Calculated properties

Compound; System; Method; Remark; Longitudinal acoustic velocity along c (open circuit) [km s⁻¹]
wurtzite Al0.75Sc0.25N co-doped with Ca (4.17% of cation sites) and Si (4.17% of cation sites); σ = 0, single SQS configuration, Al32Sc12Si2Ca2N48; HSE06; -; 9.26
wurtzite AlN with B on 16.7% of the cation sites and Y on 16.7% of the cation sites; stress-free, one quasi-random Al32B8Y8N48 cell; r²SCAN; -; 9.16
wurtzite AlN with Zn on 16.7% of the cation sites and Zr on 16.7% of the cation sites; (0001) film at +1% biaxial strain, one quasi-random Al32Zn8Zr8N48 cell; r²SCAN; not checked against measurements; 8.25
wurtzite GaN alloyed with Lu at 33.3% of the cation sites; σ = 0, single SQS configuration, Ga32Lu16N48; PBEsol; not checked against measurements; 5.56
wurtzite AlN alloyed with B at 8.33% of the cation sites; (0001) film, +2% epitaxial strain, one Al44B4N48 SQS supercell; LDA; not checked against measurements; 10.64
wurtzite AlN co-doped with Mg (25% of cation sites) and Zr (25% of cation sites); σ = 0, single SQS configuration, Al24Mg12Zr12N48; r²SCAN+rVV10; -; 7.80
wurtzite AlN alloyed with Gd at 33.3% of the cation sites; (0001) film, -3% epitaxial strain, one Al32Gd16N48 SQS supercell; r²SCAN+rVV10; not checked against measurements; 7.23
Mg-doped wurtzite GaN with 12.5% cation substitution and compensating N vacancies on 4.17% of N sites; σ = 0, single SQS configuration, Ga42Mg6N46; HSE06; not checked against measurements; 7.76
wurtzite ZnO alloyed with Cd at 25% of the cation sites; (0001) film, +1% epitaxial strain, one Zn36Cd12O48 SQS supercell; r²SCAN; not checked against measurements; 5.62
wurtzite AlN co-doped with Zn (16.7% of cation sites) and Hf (16.7% of cation sites); σ = 0, single SQS configuration, Al32Zn8Hf8N48; PBEsol; -; 7.30
wurtzite AlN co-doped with Ca (8.33% of cation sites) and Hf (8.33% of cation sites); (0001) film, +1% epitaxial strain, one Al40Ca4Hf4N48 SQS supercell; PBEsol; not checked against measurements; 8.41
wurtzite Al0.75Sc0.25N alloyed with La at 8.33% of the cation sites; (0001) film, +2% epitaxial strain, one Al32Sc12La4N48 SQS supercell; r²SCAN+rVV10; not checked against measurements; 8.23
wurtzite GaN with Sc on 37.5% of the cation sites; stress-free, one quasi-random Ga30Sc18N48 cell; PBEsol; not checked against measurements; 6.81
wurtzite AlN alloyed with Sc at 25% of the cation sites; σ = 0, single SQS configuration, Al36Sc12N48; r²SCAN; -; 9.38
wurtzite AlN co-doped with In (12.5% of cation sites) and Y (12.5% of cation sites); σ = 0, single SQS configuration, Al36In6Y6N48; LDA; -; 8.55
wurtzite GaN with Y on 8.33% of the cation sites; stress-free, one quasi-random Ga44Y4N48 cell; r²SCAN+rVV10; not checked against measurements; 7.57